Computed values

* KCaAs (space group P4/nmm, No. 129), (100) slab, t_film = 7.6 Å: r²SCAN ionization energy 3.56 eV
* CdO, film, in (101) orientation,, thickness t ≈ 10 Å: HISS ionization energy 7.10 eV
* K2PtCl6-type Rb2HfCl6, (111) slab, t_film = 5.8 Å: r²SCAN ionization energy 7.29 eV
* LiFeN (space group Pmn2_1, No. 31), (100) slab, t_film = 4.3 Å: PBEsol (remark: doubtful) ionization energy 3.47 eV
* In2AlSb3 (space group Imm2, No. 44), (010) slab, t_film = 13.5 Å: HSE06 ionization energy 4.95 eV
* In2PAs (space group Pmn21), (110) surface, 8.2 Å film: r²SCAN ionization energy 5.05 eV
* BaBF5 (space group Pmn2_1, No. 31), (100) slab, t_film = 5.0 Å: PBEsol ionization energy 9.05 eV
* VPt2S3Se3 (space group Cm), sheet, 1 layer: rev-vdW-DF2 (remark: doubtful) ionization energy 5.03 eV
* MgGeN2 (space group P21/c), (010) surface, 9.8 Å film: r2SCAN-L ionization energy 5.40 eV
* H2InPO5 (space group P-1, No. 2), (001) slab, t_film = 13.0 Å: HISS ionization energy 9.13 eV
* PtSSe (space group Pm, No. 6), 2D sheet, 1 layer thick: TM ionization energy 5.92 eV
* CsNaZnS2, film, in (001) orientation,, ca. 8 Å thick, in the ordered crystal's own setting, outermost S sites occupied by Se: PBEsol ionization energy 4.48 eV